ωB97X-D3(BJ) run on product complex of the gas-phase protolysis Cu(iPr-amd) + HI → CuI + HiPr-amd, singlet; HiPr-amd: N,N'-diisopropylacetamidine, iPr-amd: N,N'-diisopropylacetamidinate finished: S − ΣS(free reactants) at 298 K, 1 bar = -151.2 J/(mol K), net charge of the first reactant fragment from Hirshfeld population analysis = 0.33 e
r2SCAN run on glassy Ga2O3, Ga atom (neighbours O at 1.85, 1.90, 1.93, 1.96 and 2.13 Å; nearest metal Ga at 2.78 Å; 4.44 Å from the defect) at an O vacancy (charge +1; the missing O was bonded to 2 Ga; nearest metals Ga at 1.8 Å, Ga at 1.9 Å, Ga at 2.6 Å, Ga at 3.6 Å and Ga at 3.6 Å) (remark: a learned potential made the glass; the structure isn't a minimum in HSE06; this form is never the stable one in HSE06) finished: local s spin magnetization inside the PAW sphere = 0.002 electrons, p component of the local spin magnetization in the PAW sphere = 0.001 electrons, atomic d spin population ρ_d within the PAW radius = 0.001 electrons
RPBE//rev-vdW-DF2 run on H loss from cyclo[C(CCH3)CCHCHCH]* to the surface, giving cyclo[C(CCH2)CCHCHCH]* + H*, on Al/Ni-terminated NiAl(110) finished: reaction barrier measured from the adsorbed reactant = 0.78 eV
RPBE ΔSCF on r2SCAN+rVV10 geometries run on clean RuAl(110) surface, surface Ru atom (bonded to 6 Al and 4 Ru, and to Cl of the adsorbate; 0.2 Å above the adsorbate-free surface's top heavy atom; one of 3 alike) beside intact adsorbed SnCl4, 1.00 nm⁻² coverage (remark: its lab check passed, but had no case like this; partly dissociated, with a bond stretched by over 18%; its calibration, in a metal, may not carry over; at best metastable, as a reacted form is lower) finished: Ru 3d5/2 core-level binding energy (CLBE, Fermi-level reference, aligned to one measured peak) = 278.87 eV
RPBE-D3//r2SCAN+rVV10 run on SiI4 bound to hydroxylated α-Al2O3(0001), areal density of bridging OH 15.3/nm², non-dissociative adsorption, θ = 0.73 nm⁻² (remark: not checked against measurements) finished: ΔE_ads (negative means binding) = -0.69 eV
r2SCAN run on amorphous In-Ga-Zn oxide (In:Ga:Zn = 5:1:6), O atom (bonded to 1 In and 3 Zn; 3.23 Å from the defect) at an O vacancy holding two H (charge 0; as two H on metals; the missing O was bonded to 2 In and 1 Ga; nearest metals Ga at 1.8 Å, In at 2.1 Å, Zn at 3.0 Å, In at 3.2 Å and Zn at 3.4 Å) (remark: such values missed their lab check; a learned potential made the glass; includes a lasting rearrangement of the glass) finished: ¹⁷O C_Q = -1.80 MHz, asymmetry η_Q of the quadrupole coupling tensor = 0.24
PBEsol ΔSCF on r2SCAN+rVV10 geometries run on Ru(0001)-(2×2) with 0.25 ML of O in hcp sites, O atom (bonded to C, and to 2 Ru of the surface) of intact adsorbed HCHO, 0.99 nm⁻² coverage finished: O 1s core-level binding energy (CLBE, Fermi-level reference, aligned to one measured peak) = 530.82 eV
PBEsol run on Al-substituted rutile TiO2 (12-f.u. supercell, 4 Al_Ti, 2 oxygen vacancies), one quasi-random cell, stress-free, space group Pm, the ideal rutile cell's axes a ≤ b (remark: not checked against measurements) finished: a = 4.547 angstrom, b-axis length = 4.547 angstrom, cell parameter along the c axis = 2.931 angstrom, unit-cell volume per formula unit (V/Z) = 30.25 Å^3, max. cell-angle deviation from 90° = 3.1 deg
ωB97M-V/C-PCM//B3LYP-D4 run on breaking of the Si-O bond in a cluster model of SiO2, SiF3-OSiH3, on reaction with NH2O⁻ in the aqueous phase, 1 M etchant, 3 more waters treated explicitly, associative channel (remark: this method missed its lab check; the change with temperature is unreliable) finished: lg(k/s⁻¹) per bond from Eyring theory at 80 °C and c(etchant) = 1 mol/L = 3.8
r2SCAN + a Boltzmann size-effect model run on Cu3Au-type HfIr3, (110) surface orientation, [001] transport direction, no grain boundaries, purely diffuse surface scattering (remark: not checked against measurements; its bulk resistivity comes from a calculation that missed its lab check) finished: 295 K resistivity of a 5 nm-thick film = 18.9 μΩ cm, 295 K resistivity of a 10 nm-thick film = 14.9 μΩ cm, 295 K resistivity of a 20 nm-thick film = 12.7 μΩ cm
r2SCAN+rVV10 run on a free-standing (100) film of 6 cation layers cut from polar orthorhombic (Pca21) HfO2, polar axis c, with 2 × (O replaced by NH) on each face per 25 Å² cell (remark: not checked against measurements) finished: normalised mid-film polar displacement δ/δ_bulk along the bulk displacement direction = 94 %, magnitude of the in-plane relative cation–anion displacement in the middle of the slab = 0.271 angstrom, magnitude of the out-of-plane cation–anion polar displacement at the film center = 0.000 angstrom
rev-vdW-DF2 run on otherwise uncovered (001) face of silicon in its 2×1 reconstruction, band of the Si-Si stretch of Si bonded to two Si (mixed with the motion of the slab's own bonds; one mode per cell) at the reacting site after the step SiH2* → Si* + H2(g) (bridging the two atoms of one dimer (Si and Si)), in-plane cell area of 2.4 nm² (remark: the product may have lower forms) finished: mean bond length ⟨r⟩ of the stretching bonds = 2.314 angstrom
PBE0-D3(BJ) run on gaseous Fe(EtCp)2 finished: total dipole moment = 0.51 D, energy of the highest occupied molecular orbital = -5.70 eV, theoretical H-L gap = 5.52 eV, zero-point energy (ZPE) = 744.6 kJ/mol, entropy at 298 K and standard pressure = 488 J/(mol K), wavenumber of the strongest IR-active mode in the harmonic approximation = 3126 cm⁻¹
ωB97M-V//PBE0-D3(BJ) run on gas-phase reaction BCl2(NHiPr) → BHCl2 + HN=CMe2 (remark: not checked against measurements) finished: enthalpy of reaction at 298 K = 213.9 kJ/mol, Gibbs energy change on reaction at 298 K and 1 bar = 161 kJ/mol, Gibbs energy change on reaction at 500 K and 1 bar = 124 kJ/mol, Gibbs energy change on reaction at 700 K and 1 bar = 88 kJ/mol
PBE0-D3(BJ)//ωB97X-D3(BJ) run on the gas-phase dissociative electron attachment e⁻ + ZnCl(NSi2H6) → ZnCl + NSi2H6⁻ (remark: not checked against measurements) finished: thermochemical onset at 0 K = 0.86 eV
r2SCAN+rVV10 run on NH2/OH/NH-terminated amorphous Si2N2O (1.7, 3.4 and 3.4 groups/nm², respectively), reaction N-H* + Hf(NMe2)4 → N-Hf(NMe2)3* + HNMe2 (Hf(NMe2)4 = tetrakis(dimethylamido)hafnium), A = 1.18 nm² per cell (remark: not checked against measurements; its edge-sharing tetrahedra may be unusually reactive; one patch of a glass that a learned potential made; the slab has a lower form) finished: adsorbed-product state energy with respect to the isolated reactants = -1.74 eV, net reaction energy with reactants and products at infinite separation = -1.28 eV, desorption energy E_des of the gas-phase product = 0.46 eV